Relaxed structures from a DFT study of the reaction O-SiH(NMe2)2* + MeOH → O-SiH(NMe2)(OMe)* + HNMe2 (co-reactant's ligand exchange; following O-H* + SiH(NMe2)3 → O-SiH(NMe2)2* + HNMe2; the grafted Si is bonded to one O of the surface) on α-cristobalite SiO2(101) with 4.9 single silanols per nm²

They can include metastable forms, forms that only their symmetry keeps from distorting, and reference structures, such as a clean host or a free molecule. Many lattices were held, and may come from another functional. Learned potentials proposed many of the starting structures, and made any amorphous part.

A slab (5 C, 32 H, 2 N, 65 O and 33 Si atoms), relaxed in r2SCAN+rVV10 with the first 40 atoms held:
137
Lattice="12.8567 0 0 -2.0524 12.6918 0 0 0 25" pbc="T T F"
H 7.08 2.814 6
H 3.353 5.987 6
H -0.375 9.16 6
H 8.755 12.333 6
H 1.73 0.184 6.474
H 10.859 3.357 6.474
H 7.132 6.53 6.474
H 3.405 9.703 6.474
O 5.86 1.102 7.332
O 2.133 4.275 7.332
O 11.262 7.448 7.332
O 7.535 10.621 7.332
Si 6.589 2.542 7.355
Si 2.862 5.715 7.355
Si -0.866 8.888 7.355
Si 8.264 12.061 7.355
Si 2.254 0.294 7.843
O 9.266 0.518 7.774
Si 11.383 3.467 7.843
O 5.539 3.691 7.774
Si 7.656 6.64 7.843
O 1.812 6.864 7.774
Si 3.929 9.813 7.843
O 10.942 10.037 7.774
O 0 2.816 7.898
O 9.129 5.989 7.898
O 5.402 9.162 7.898
O 1.675 12.335 7.898
Si 5.232 0.017 8.345
O 2.383 1.84 8.29
Si 1.505 3.19 8.345
O 11.512 5.013 8.29
Si 10.634 6.363 8.345
O 7.785 8.186 8.29
Si 6.907 9.536 8.345
O 4.058 11.358 8.29
O 7.806 2.577 8.414
O 4.078 5.75 8.414
O 0.351 8.923 8.414
O 9.48 12.096 8.414
Si 9.104 1.721 8.843
Si 5.381 4.892 8.849
Si 10.772 11.239 8.848
O 10.412 2.67 8.869
O 6.681 5.851 8.867
Si 1.651 8.064 8.86
O 2.954 9.02 8.868
O -0.772 12.184 8.872
O 5.273 0.662 9.817
O 10.706 7.012 9.819
O 6.873 10.171 9.842
O 1.571 3.776 9.852
O 8.878 1.142 10.332
O 5.22 4.291 10.341
O 10.478 10.683 10.335
O 1.474 7.491 10.364
O 9.344 5.222 11.144
O 1.905 11.581 11.227
Si 4.677 0.338 11.274
O 0.23 2.037 11.3
Si 0.982 3.473 11.323
Si 10.078 6.665 11.257
O 5.579 8.446 11.324
Si 6.327 9.882 11.337
O 9.011 7.807 11.649
O 3.607 1.481 11.673
O -0.06 4.648 11.688
Si 9.477 1.288 11.823
O -0.276 10.144 11.767
Si 11.094 10.763 11.825
O 10.94 0.617 11.906
Si 5.767 4.462 11.855
Si 1.982 7.64 11.899
O 5.303 11.025 11.85
O 7.257 3.862 12.047
O 3.463 7.03 12.087
O 5.875 0.429 12.348
O 9.649 2.843 12.26
Si 8.804 4.225 12.304
O 5.845 6.012 12.281
Si 1.204 10.554 12.273
Si 12.448 0.985 12.359
O 2.154 3.481 12.449
O 11.234 6.647 12.384
Si 5.003 7.389 12.414
O 2.057 9.19 12.354
O 7.572 9.894 12.371
O -1.623 12.293 12.359
O 8.477 0.531 12.833
Si 3.492 2.635 12.805
O 4.776 3.618 12.814
Si -0.302 5.807 12.8
O 0.974 6.802 12.849
Si 8.834 8.97 12.764
O 10.155 9.905 12.825
Si 5.107 12.279 12.856
O 9.008 4.962 13.75
O 1.161 11.223 13.748
H 0.678 12.052 13.846
O 12.532 1.585 13.869
O 5.123 7.983 13.915
H 12.13 2.447 14.028
H 9.91 4.942 14.106
O -0.65 5.132 14.229
H 6.01 8.18 14.242
O 8.479 8.285 14.197
O 3.296 1.986 14.281
H 8.729 7.357 14.291
O 4.806 11.848 14.379
H 8.701 2.515 14.647
H 4.061 1.528 14.726
H 0.078 4.652 14.712
H 2.845 5.1 14.664
H 6.939 2.529 14.755
H 1.711 3.086 15.082
C 7.859 2.431 15.342
O 1.333 3.89 15.474
C 2.398 4.836 15.629
H 2.278 11.373 15.739
Si 4.711 12.63 15.826
H 10 0.867 15.878
N 5.149 0.618 16.012
N 7.908 1.167 16.049
H 7.916 3.283 16.034
H 1.967 5.733 16.073
H 1.114 12.6 16.246
H 3.17 4.441 16.294
C 2.142 12.245 16.377
C 9.208 0.906 16.64
H 5.653 2.558 16.709
H 4.95 11.589 16.847
C 5.033 1.709 16.994
H 3.989 2.04 17.032
H 7.149 12.645 17.175
H 9.47 1.695 17.357
H 2.263 11.945 17.428
H 5.319 1.392 18.008

A slab (5 C, 32 H, 2 N, 65 O and 33 Si atoms), relaxed in r2SCAN+rVV10 with the first 40 atoms held:
137
Lattice="12.8567 0 0 -2.0524 12.6918 0 0 0 25" pbc="T T F"
H 7.08 2.814 6
H 3.353 5.987 6
H -0.375 9.16 6
H 8.755 12.333 6
H 1.73 0.184 6.474
H 10.859 3.357 6.474
H 7.132 6.53 6.474
H 3.405 9.703 6.474
O 5.86 1.102 7.332
O 2.133 4.275 7.332
O 11.262 7.448 7.332
O 7.535 10.621 7.332
Si 6.589 2.542 7.355
Si 2.862 5.715 7.355
Si -0.866 8.888 7.355
Si 8.264 12.061 7.355
Si 2.254 0.294 7.843
O 9.266 0.518 7.774
Si 11.383 3.467 7.843
O 5.539 3.691 7.774
Si 7.656 6.64 7.843
O 1.812 6.864 7.774
Si 3.929 9.813 7.843
O 10.942 10.037 7.774
O 0 2.816 7.898
O 9.129 5.989 7.898
O 5.402 9.162 7.898
O 1.675 12.335 7.898
Si 5.232 0.017 8.345
O 2.383 1.84 8.29
Si 1.505 3.19 8.345
O 11.512 5.013 8.29
Si 10.634 6.363 8.345
O 7.785 8.186 8.29
Si 6.907 9.536 8.345
O 4.058 11.358 8.29
O 7.806 2.577 8.414
O 4.078 5.75 8.414
O 0.351 8.923 8.414
O 9.48 12.096 8.414
Si 9.102 1.722 8.842
O 10.409 2.672 8.868
Si 5.377 4.889 8.855
O 6.68 5.848 8.866
Si 1.65 8.066 8.865
O 2.957 9.016 8.866
Si 10.773 11.24 8.854
O -0.769 12.181 8.869
O 5.331 0.664 9.807
O 10.692 7.022 9.812
O 6.872 10.164 9.843
O 1.581 3.764 9.858
O 8.87 1.146 10.332
O 5.191 4.296 10.344
O 1.459 7.538 10.386
O 10.481 10.711 10.352
O 9.265 5.273 11.135
O 1.861 11.607 11.149
Si 4.636 0.367 11.22
Si 10.034 6.698 11.239
O 0.164 2.053 11.266
Si 0.976 3.455 11.326
O 5.54 8.452 11.323
Si 6.297 9.882 11.326
O 3.587 1.542 11.522
O 8.99 7.865 11.616
O -0.043 4.674 11.657
Si 9.431 1.333 11.832
O 5.27 11.043 11.803
Si 5.674 4.459 11.881
Si 1.921 7.709 11.936
O -0.317 10.215 11.852
Si 11.053 10.831 11.861
O 10.884 0.669 11.975
O 7.183 3.9 12.082
O 9.566 2.892 12.247
O 3.4 7.11 12.154
Si 8.73 4.275 12.297
O 5.745 6.015 12.301
Si 1.178 10.653 12.277
O 5.791 0.415 12.357
Si 12.397 1.064 12.398
O 11.194 6.664 12.362
Si 4.955 7.417 12.436
O 1.988 9.261 12.403
O 7.518 9.911 12.386
O -1.69 12.356 12.396
O 2.099 3.408 12.497
O 8.399 0.575 12.826
Si 3.451 2.532 12.821
O 4.695 3.599 12.829
Si -0.338 5.818 12.755
Si 8.8 9.001 12.756
O 10.101 9.957 12.84
Si 5.059 12.293 12.794
O 0.894 6.86 12.865
O 8.965 5.013 13.744
O 1.207 11.447 13.69
H 1.061 12.415 13.698
O 12.398 1.815 13.827
O 5.147 8.035 13.925
H 9.888 5.014 14.047
O 3.405 1.649 14.145
H -0.523 4.135 14.189
O -0.714 5.085 14.169
H 8.676 7.336 14.228
H 6.057 8.186 14.213
O 8.454 8.275 14.175
O 4.778 11.826 14.336
H 8.06 2.68 14.42
H 0.25 1.66 14.524
H 6.326 2.417 14.609
H 4.473 0.728 15.076
H 2.197 1.702 15.076
C 7.27 2.52 15.156
H 1.5 3.803 15.412
O 1.37 1.731 15.668
H 2.365 10.976 15.675
H 9.673 1.436 15.808
H 7.21 3.418 15.784
Si 4.663 12.599 15.752
N 4.926 0.331 15.96
N 7.56 1.343 15.963
C 1.268 3.054 16.179
H 1.061 11.992 16.312
C 2.13 11.787 16.361
H 0.243 3.214 16.525
C 8.883 1.377 16.569
H 5.068 2.341 16.616
H 4.952 11.664 16.848
C 4.682 1.392 16.98
H 1.944 3.209 17.029
H 3.604 1.467 17.131
H 9.05 0.482 17.174
H 8.973 2.252 17.225
H 2.419 11.529 17.381
H 5.176 1.122 17.914

A slab (5 C, 32 H, 2 N, 65 O and 33 Si atoms), relaxed in r2SCAN+rVV10 with the first 40 atoms held:
137
Lattice="12.8567 0 0 -2.0524 12.6918 0 0 0 25" pbc="T T F"
H 7.08 2.814 6
H 3.353 5.987 6
H -0.375 9.16 6
H 8.755 12.333 6
H 1.73 0.184 6.474
H 10.859 3.357 6.474
H 7.132 6.53 6.474
H 3.405 9.703 6.474
O 5.86 1.102 7.332
O 2.133 4.275 7.332
O 11.262 7.448 7.332
O 7.535 10.621 7.332
Si 6.589 2.542 7.355
Si 2.862 5.715 7.355
Si -0.866 8.888 7.355
Si 8.264 12.061 7.355
Si 2.254 0.294 7.843
O 9.266 0.518 7.774
Si 11.383 3.467 7.843
O 5.539 3.691 7.774
Si 7.656 6.64 7.843
O 1.812 6.864 7.774
Si 3.929 9.813 7.843
O 10.942 10.037 7.774
O 0 2.816 7.898
O 9.129 5.989 7.898
O 5.402 9.162 7.898
O 1.675 12.335 7.898
Si 5.232 0.017 8.345
O 2.383 1.84 8.29
Si 1.505 3.19 8.345
O 11.512 5.013 8.29
Si 10.634 6.363 8.345
O 7.785 8.186 8.29
Si 6.907 9.536 8.345
O 4.058 11.358 8.29
O 7.806 2.577 8.414
O 4.078 5.75 8.414
O 0.351 8.923 8.414
O 9.48 12.096 8.414
Si 9.112 1.723 8.848
Si 10.773 11.238 8.846
O 10.406 2.685 8.864
Si 5.374 4.886 8.866
O 6.678 5.845 8.865
Si 1.652 8.07 8.863
O 2.959 9.02 8.865
O -0.773 12.184 8.868
O 5.293 0.649 9.82
O 1.526 3.852 9.81
O 10.655 7.002 9.827
O 6.903 10.152 9.839
O 10.491 10.653 10.323
O 8.985 1.146 10.353
O 5.176 4.3 10.361
O 1.466 7.577 10.395
Si 4.569 0.449 11.242
O 0.074 2.196 11.237
O 9.11 5.388 11.219
O 1.729 11.719 11.228
Si 0.875 3.61 11.261
Si 9.951 6.772 11.254
O 5.461 8.523 11.335
Si 6.244 9.939 11.292
O 3.567 1.676 11.489
O -0.148 4.829 11.574
O 8.958 8.004 11.578
O 5.239 11.169 11.607
Si 11.024 10.865 11.833
Si 9.443 1.415 11.883
Si 5.59 4.483 11.922
Si 1.883 7.79 11.95
O -0.365 10.216 11.953
O 10.9 0.832 12.246
O 9.507 2.988 12.232
O 7.091 3.922 12.179
O 3.346 7.178 12.236
O -1.67 12.427 12.196
O 5.677 6.058 12.283
O 5.731 0.452 12.382
Si 12.48 1.149 12.399
O 2.029 3.63 12.379
Si 8.631 4.338 12.363
O 11.085 6.745 12.409
O 1.977 9.345 12.412
O 7.416 9.986 12.41
Si 1.118 10.72 12.355
Si 4.913 7.468 12.451
Si -0.413 5.923 12.736
Si 8.734 9.109 12.742
Si 5.037 12.339 12.699
O 8.352 0.646 12.802
Si 3.283 2.652 12.783
O 10.005 10.104 12.841
O 4.581 3.661 12.878
O 0.808 6.977 12.853
O 8.887 5.017 13.833
O 1.175 11.462 13.8
H 0.959 12.417 13.831
O 0.001 1.774 13.851
O 5.169 8.076 13.941
H 0.971 1.764 14.046
O 2.892 1.772 14.039
H 9.814 5.002 14.119
O -0.732 5.166 14.148
H 8.7 7.441 14.234
H 6.098 8.201 14.184
O 8.405 8.358 14.155
O 4.863 11.648 14.159
H -0.318 4.303 14.276
H 3.011 10.017 14.786
H 6.615 1.685 14.975
H 3.716 1.259 15.128
H 8.298 2.222 15.183
C 7.429 1.791 15.695
Si 5.154 11.719 15.729
O 4.269 0.921 15.937
C 2.971 10.018 15.871
H 2.853 12.129 16.077
H 1.939 9.884 16.194
N 7.769 0.504 16.297
H 3.599 9.213 16.26
H 5.975 10.62 16.266
N 3.478 11.321 16.389
H 7.099 2.496 16.467
H 4.43 2.919 16.471
C 4.219 1.94 16.916
H 9.679 1.104 16.96
C 8.779 0.603 17.338
H 3.236 1.985 17.403
H 4.978 1.744 17.681
H 7.015 12.303 17.694
C 3.445 11.352 17.871
H 8.405 1.181 18.194
H 2.42 11.201 18.211
H 3.808 12.32 18.217
H 4.08 10.558 18.268

A slab (5 C, 32 H, 2 N, 65 O and 33 Si atoms), relaxed in r2SCAN+rVV10 with the first 40 atoms held:
137
Lattice="12.8567 0 0 -2.0524 12.6918 0 0 0 25" pbc="T T F"
H 7.08 2.814 6
H 3.353 5.987 6
H -0.375 9.16 6
H 8.755 12.333 6
H 1.73 0.184 6.474
H 10.859 3.357 6.474
H 7.132 6.53 6.474
H 3.405 9.703 6.474
O 5.86 1.102 7.332
O 2.133 4.275 7.332
O 11.262 7.448 7.332
O 7.535 10.621 7.332
Si 6.589 2.542 7.355
Si 2.862 5.715 7.355
Si -0.866 8.888 7.355
Si 8.264 12.061 7.355
Si 2.254 0.294 7.843
O 9.266 0.518 7.774
Si 11.383 3.467 7.843
O 5.539 3.691 7.774
Si 7.656 6.64 7.843
O 1.812 6.864 7.774
Si 3.929 9.813 7.843
O 10.942 10.037 7.774
O 0 2.816 7.898
O 9.129 5.989 7.898
O 5.402 9.162 7.898
O 1.675 12.335 7.898
Si 5.232 0.017 8.345
O 2.383 1.84 8.29
Si 1.505 3.19 8.345
O 11.512 5.013 8.29
Si 10.634 6.363 8.345
O 7.785 8.186 8.29
Si 6.907 9.536 8.345
O 4.058 11.358 8.29
O 7.806 2.577 8.414
O 4.078 5.75 8.414
O 0.351 8.923 8.414
O 9.48 12.096 8.414
Si 9.107 1.721 8.846
Si 10.772 11.239 8.845
O 10.411 2.676 8.867
Si 5.379 4.889 8.851
O 6.68 5.849 8.868
Si 1.652 8.067 8.862
O 2.956 9.021 8.869
O -0.771 12.183 8.873
O 5.305 0.652 9.816
O 1.565 3.794 9.846
O 10.687 7.008 9.82
O 6.86 10.176 9.839
O 8.923 1.133 10.335
O 5.194 4.278 10.336
O 10.475 10.676 10.329
O 1.471 7.531 10.381
O 0.159 2.063 11.229
O 9.251 5.284 11.176
O 1.855 11.612 11.213
Si 4.657 0.36 11.254
Si 0.933 3.485 11.296
Si 10.026 6.705 11.253
O 5.547 8.474 11.329
Si 6.288 9.916 11.332
O 3.585 1.531 11.559
O 8.995 7.886 11.619
O -0.091 4.68 11.66
O -0.307 10.157 11.813
Si 11.069 10.793 11.824
O 5.261 11.064 11.824
Si 9.447 1.328 11.852
Si 5.703 4.456 11.863
Si 1.947 7.686 11.927
O 10.914 0.682 12.052
O 7.19 3.863 12.078
O 3.427 7.087 12.14
O 9.597 2.894 12.233
Si 8.733 4.256 12.324
O 5.787 6.014 12.254
Si 1.171 10.603 12.283
O -1.622 12.337 12.298
O 5.804 0.433 12.378
Si 12.452 1.033 12.352
O 11.192 6.692 12.375
Si 4.985 7.407 12.416
O 2.013 9.236 12.409
O 7.528 9.943 12.373
O 2.072 3.445 12.454
O 8.412 0.571 12.815
Si 3.43 2.612 12.76
O 4.69 3.627 12.819
Si -0.348 5.838 12.763
O 0.916 6.841 12.848
Si 8.797 9.027 12.754
O 10.109 9.976 12.837
Si 5.065 12.297 12.869
O 1.126 11.345 13.738
H 0.851 12.274 13.75
O -0.239 1.724 13.824
O 8.935 4.976 13.777
O 5.179 7.975 13.921
H 9.834 4.929 14.136
H 0.628 1.629 14.238
O 3.223 1.801 14.154
O -0.712 5.143 14.194
H 6.084 8.157 14.209
O 8.444 8.313 14.174
H -0.378 4.248 14.328
H 8.709 7.39 14.265
O 4.79 11.821 14.369
H 4.021 1.455 14.63
H 7.233 2.394 14.701
H 8.99 2.234 14.833
H 3.865 9.54 15.046
H 2.308 11.269 15.204
C 8.051 2.218 15.406
O 5.314 0.969 15.7
Si 4.524 12.52 15.867
H 5.191 3.019 15.969
C 3.38 9.746 15.996
N 2.905 11.134 16.021
N 7.884 0.967 16.107
H 8.087 3.074 16.101
H 2.553 9.042 16.142
H 9.953 0.547 16.293
C 5.211 2.102 16.566
H 4.107 9.604 16.801
C 9.044 0.655 16.908
H 4.28 2.036 17.139
H 4.92 11.71 17.053
H 1.639 12.377 17.145
C 2.117 11.401 17.227
H 6.06 2.148 17.252
H 1.35 10.636 17.383
H 6.844 12.413 17.454
H 9.246 1.45 17.645
H 2.785 11.406 18.095

A slab (5 C, 32 H, 2 N, 65 O and 33 Si atoms), relaxed in r2SCAN+rVV10 with the first 40 atoms held:
137
Lattice="12.8567 0 0 -2.0524 12.6918 0 0 0 25" pbc="T T F"
H 7.08 2.814 6
H 3.353 5.987 6
H -0.375 9.16 6
H 8.755 12.333 6
H 1.73 0.184 6.474
H 10.859 3.357 6.474
H 7.132 6.53 6.474
H 3.405 9.703 6.474
O 5.86 1.102 7.332
O 2.133 4.275 7.332
O 11.262 7.448 7.332
O 7.535 10.621 7.332
Si 6.589 2.542 7.355
Si 2.862 5.715 7.355
Si -0.866 8.888 7.355
Si 8.264 12.061 7.355
Si 2.254 0.294 7.843
O 9.266 0.518 7.774
Si 11.383 3.467 7.843
O 5.539 3.691 7.774
Si 7.656 6.64 7.843
O 1.812 6.864 7.774
Si 3.929 9.813 7.843
O 10.942 10.037 7.774
O 0 2.816 7.898
O 9.129 5.989 7.898
O 5.402 9.162 7.898
O 1.675 12.335 7.898
Si 5.232 0.017 8.345
O 2.383 1.84 8.29
Si 1.505 3.19 8.345
O 11.512 5.013 8.29
Si 10.634 6.363 8.345
O 7.785 8.186 8.29
Si 6.907 9.536 8.345
O 4.058 11.358 8.29
O 7.806 2.577 8.414
O 4.078 5.75 8.414
O 0.351 8.923 8.414
O 9.48 12.096 8.414
Si 9.108 1.721 8.847
Si 10.772 11.239 8.846
O 10.41 2.677 8.865
Si 5.378 4.889 8.852
O 6.679 5.848 8.867
Si 1.652 8.067 8.862
O 2.955 9.021 8.867
O -0.771 12.183 8.871
O 5.303 0.651 9.816
O 1.562 3.795 9.845
O 10.688 7.01 9.819
O 6.858 10.179 9.838
O 8.931 1.136 10.338
O 5.19 4.277 10.335
O 10.477 10.677 10.331
O 1.476 7.532 10.382
O 0.158 2.063 11.23
O 9.246 5.29 11.172
O 1.846 11.62 11.22
Si 4.651 0.367 11.254
Si 0.928 3.489 11.295
Si 10.025 6.708 11.252
O 5.536 8.483 11.323
Si 6.283 9.923 11.331
O 3.584 1.543 11.553
O 8.994 7.892 11.612
O -0.099 4.681 11.656
O -0.31 10.159 11.823
Si 11.066 10.795 11.829
O 5.262 11.075 11.824
Si 9.448 1.337 11.858
Si 5.7 4.461 11.861
Si 1.947 7.689 11.929
O 10.913 0.693 12.074
O 7.187 3.867 12.074
O 9.595 2.905 12.235
O 5.787 6.022 12.242
O 3.427 7.093 12.151
Si 8.728 4.264 12.322
Si 1.168 10.607 12.289
O -1.627 12.338 12.303
O 5.798 0.441 12.378
Si 12.456 1.039 12.361
O 11.189 6.693 12.375
Si 4.986 7.414 12.416
O 2.012 9.239 12.409
O 7.523 9.943 12.371
O 2.068 3.456 12.451
O 8.408 0.584 12.818
Si 3.426 2.622 12.756
O 4.686 3.636 12.821
Si -0.351 5.837 12.763
O 0.912 6.842 12.845
Si 8.792 9.026 12.751
O 10.104 9.975 12.837
Si 5.061 12.308 12.87
O 1.129 11.344 13.748
O -0.219 1.733 13.829
O 8.926 4.99 13.773
H 0.854 12.272 13.763
O 5.199 7.981 13.919
O 3.209 1.807 14.147
H 0.652 1.642 14.234
H 9.815 4.92 14.151
O -0.712 5.142 14.193
H 6.108 8.146 14.203
O 8.429 8.307 14.167
H -0.374 4.25 14.334
H 8.707 7.387 14.266
O 4.783 11.837 14.371
H 4.003 1.453 14.626
H 7.138 2.426 14.659
H 8.898 2.318 14.788
H 3.93 9.556 15.069
H 2.321 11.248 15.211
C 7.962 2.283 15.363
O 5.27 0.968 15.7
Si 4.507 12.55 15.862
H 5.141 3.02 15.963
H 7.976 3.149 16.046
C 3.424 9.749 16.012
N 2.919 11.126 16.03
N 7.837 1.034 16.079
H 2.61 9.027 16.142
H 9.912 0.603 16.168
C 5.149 2.104 16.562
C 9.038 0.739 16.827
H 4.14 9.622 16.829
H 4.206 2.036 17.114
H 4.929 11.761 17.054
C 2.12 11.375 17.232
H 1.642 12.352 17.16
H 5.984 2.153 17.264
H 1.35 10.608 17.368
H 6.86 12.517 17.411
H 9.282 1.558 17.522
H 2.78 11.365 18.106

A slab (5 C, 32 H, 2 N, 65 O and 33 Si atoms), relaxed in r2SCAN+rVV10 with the first 40 atoms held:
137
Lattice="12.8567 0 0 -2.0524 12.6918 0 0 0 25" pbc="T T F"
H 7.08 2.814 6
H 3.353 5.987 6
H -0.375 9.16 6
H 8.755 12.333 6
H 1.73 0.184 6.474
H 10.859 3.357 6.474
H 7.132 6.53 6.474
H 3.405 9.703 6.474
O 5.86 1.102 7.332
O 2.133 4.275 7.332
O 11.262 7.448 7.332
O 7.535 10.621 7.332
Si 6.589 2.542 7.355
Si 2.862 5.715 7.355
Si -0.866 8.888 7.355
Si 8.264 12.061 7.355
Si 2.254 0.294 7.843
O 9.266 0.518 7.774
Si 11.383 3.467 7.843
O 5.539 3.691 7.774
Si 7.656 6.64 7.843
O 1.812 6.864 7.774
Si 3.929 9.813 7.843
O 10.942 10.037 7.774
O 0 2.816 7.898
O 9.129 5.989 7.898
O 5.402 9.162 7.898
O 1.675 12.335 7.898
Si 5.232 0.017 8.345
O 2.383 1.84 8.29
Si 1.505 3.19 8.345
O 11.512 5.013 8.29
Si 10.634 6.363 8.345
O 7.785 8.186 8.29
Si 6.907 9.536 8.345
O 4.058 11.358 8.29
O 7.806 2.577 8.414
O 4.078 5.75 8.414
O 0.351 8.923 8.414
O 9.48 12.096 8.414
Si 9.107 1.72 8.847
Si 10.772 11.239 8.847
O 10.41 2.675 8.865
Si 5.378 4.889 8.851
O 6.679 5.848 8.867
Si 1.652 8.067 8.862
O 2.955 9.021 8.867
O -0.771 12.183 8.871
O 5.299 0.652 9.816
O 1.564 3.793 9.846
O 10.689 7.013 9.817
O 6.86 10.181 9.836
O 8.922 1.137 10.338
O 5.192 4.274 10.334
O 10.482 10.678 10.333
O 1.476 7.531 10.381
O 0.161 2.062 11.232
O 9.254 5.285 11.164
Si 10.027 6.706 11.249
O 1.848 11.623 11.23
Si 4.652 0.37 11.256
Si 0.932 3.487 11.297
O 5.533 8.486 11.315
Si 6.283 9.924 11.328
O 3.585 1.545 11.56
O 8.992 7.886 11.611
O -0.096 4.679 11.658
O -0.307 10.164 11.836
Si 11.067 10.795 11.833
O 5.263 11.078 11.819
Si 9.445 1.334 11.856
Si 5.704 4.462 11.859
Si 1.949 7.687 11.928
O 10.91 0.686 12.056
O 7.191 3.869 12.071
O 3.43 7.091 12.15
O 9.597 2.901 12.235
O 5.793 6.024 12.233
Si 8.733 4.264 12.317
Si 1.174 10.607 12.299
O -1.631 12.339 12.311
O 5.804 0.45 12.375
Si 12.449 1.038 12.358
O 11.192 6.695 12.37
Si 4.99 7.415 12.409
O 2.015 9.237 12.408
O 7.521 9.939 12.37
O 2.07 3.454 12.456
Si 8.79 9.022 12.749
O 8.411 0.579 12.824
Si 3.431 2.625 12.762
O 4.691 3.641 12.822
Si -0.35 5.838 12.761
O 0.915 6.841 12.845
O 10.103 9.97 12.835
Si 5.06 12.307 12.868
O -0.249 1.737 13.827
O 8.936 5 13.763
O 1.147 11.333 13.763
H 0.89 12.266 13.79
O 5.209 7.981 13.911
H 9.828 4.94 14.135
H 0.615 1.646 14.246
O 3.224 1.816 14.158
O -0.717 5.145 14.192
H 6.121 8.14 14.192
O 8.428 8.303 14.165
H -0.387 4.25 14.332
H 8.703 7.382 14.261
O 4.765 11.825 14.363
H 4.015 1.469 14.645
H 8.76 2.373 14.685
H 6.995 2.474 14.719
H 4.021 9.517 15.147
H 2.356 11.166 15.226
C 7.881 2.314 15.34
O 5.254 0.936 15.749
H 9.895 0.595 15.876
Si 4.51 12.538 15.858
N 7.827 1.044 16.028
H 7.955 3.159 16.046
C 3.493 9.715 16.076
N 2.947 11.076 16.054
H 4.923 2.938 16.157
H 2.699 8.971 16.205
C 9.1 0.72 16.631
C 5.118 2.004 16.692
H 4.195 9.628 16.909
H 4.968 11.761 17.043
H 1.578 12.266 17.112
C 2.129 11.335 17.241
H 6.977 12.484 17.203
H 9.428 1.517 17.317
H 6.031 2.12 17.282
H 4.276 1.798 17.362
H 1.42 10.521 17.426
H 2.785 11.428 18.113

A slab (5 C, 32 H, 2 N, 65 O and 33 Si atoms), relaxed in r2SCAN+rVV10 with the first 40 atoms held:
137
Lattice="12.8567 0 0 -2.0524 12.6918 0 0 0 25" pbc="T T F"
H 7.08 2.814 6
H 3.353 5.987 6
H -0.375 9.16 6
H 8.755 12.333 6
H 1.73 0.184 6.474
H 10.859 3.357 6.474
H 7.132 6.53 6.474
H 3.405 9.703 6.474
O 5.86 1.102 7.332
O 2.133 4.275 7.332
O 11.262 7.448 7.332
O 7.535 10.621 7.332
Si 6.589 2.542 7.355
Si 2.862 5.715 7.355
Si -0.866 8.888 7.355
Si 8.264 12.061 7.355
Si 2.254 0.294 7.843
O 9.266 0.518 7.774
Si 11.383 3.467 7.843
O 5.539 3.691 7.774
Si 7.656 6.64 7.843
O 1.812 6.864 7.774
Si 3.929 9.813 7.843
O 10.942 10.037 7.774
O 0 2.816 7.898
O 9.129 5.989 7.898
O 5.402 9.162 7.898
O 1.675 12.335 7.898
Si 5.232 0.017 8.345
O 2.383 1.84 8.29
Si 1.505 3.19 8.345
O 11.512 5.013 8.29
Si 10.634 6.363 8.345
O 7.785 8.186 8.29
Si 6.907 9.536 8.345
O 4.058 11.358 8.29
O 7.806 2.577 8.414
O 4.078 5.75 8.414
O 0.351 8.923 8.414
O 9.48 12.096 8.414
Si 5.379 4.892 8.849
Si 10.775 11.237 8.85
Si 9.109 1.721 8.851
O 10.41 2.678 8.866
O 6.68 5.85 8.865
Si 1.651 8.065 8.858
O 2.953 9.022 8.866
O -0.773 12.187 8.869
O 5.244 0.638 9.831
O 1.546 3.825 9.829
O 10.676 7.019 9.816
O 6.893 10.183 9.828
O 5.206 4.286 10.336
O 10.517 10.66 10.334
O 8.94 1.154 10.356
O 1.472 7.491 10.359
O 0.132 2.134 11.244
O 9.211 5.351 11.201
Si 4.607 0.432 11.294
Si 0.889 3.566 11.276
Si 10.001 6.765 11.251
O 5.46 8.561 11.306
Si 6.265 9.963 11.299
O 1.796 11.7 11.369
O 3.593 1.649 11.607
O -0.148 4.76 11.609
O 8.978 7.964 11.589
O 5.275 11.184 11.681
Si 11.066 10.827 11.847
Si 9.45 1.387 11.876
Si 5.699 4.534 11.858
Si 1.949 7.692 11.899
O -0.323 10.173 11.943
O 10.909 0.753 12.129
O 7.17 3.916 12.123
O 3.419 7.072 12.141
O 9.576 2.955 12.242
O 5.822 6.106 12.177
O -1.638 12.386 12.248
Si 8.714 4.316 12.349
O 2.051 9.253 12.296
O 5.799 0.518 12.386
Si 12.466 1.086 12.372
O 2.036 3.596 12.422
O 11.157 6.762 12.383
Si 4.964 7.46 12.396
O 7.463 9.974 12.385
Si 1.167 10.605 12.394
Si -0.379 5.898 12.741
Si 8.759 9.08 12.745
Si 3.385 2.769 12.762
O 4.65 3.775 12.829
O 0.894 6.888 12.835
O 10.049 10.053 12.841
Si 5.065 12.351 12.78
O 8.396 0.645 12.851
O -0.157 1.752 13.845
O 8.938 5.011 13.811
O 5.169 8.018 13.901
O 1.071 11.179 13.897
H 9.852 4.988 14.135
H 0.748 1.689 14.184
O 3.109 2.066 14.202
O -0.744 5.184 14.163
H 6.073 8.202 14.188
O 8.407 8.346 14.155
O 4.792 11.723 14.243
H -0.345 4.323 14.335
H 8.704 7.433 14.262
H 1.797 11.634 14.368
H 3.752 1.407 14.513
H 7.438 2.68 14.684
H 3.182 9.422 14.981
H 5.759 2.42 15.188
H 2.403 7.856 15.284
C 6.794 2.416 15.535
O 2.703 12.683 15.484
H 1.011 9.849 15.738
Si 4.33 12.369 15.675
H 9.248 1.273 15.803
C 2.736 8.797 15.757
N 7.149 1.126 16.104
H 6.901 3.204 16.29
H 2.933 0.325 16.378
N 1.669 9.517 16.437
H 3.526 8.545 16.472
C 8.516 1.086 16.603
C 3.965 0.154 16.688
H 4.563 11.356 16.713
H 8.734 0.11 17.044
H 0.58 7.742 16.962
H 4.325 1.017 17.254
H 1.961 11.93 17.28
H 8.659 1.847 17.38
C 0.973 8.677 17.399
H 0.139 9.227 17.842
H 1.661 8.4 18.204
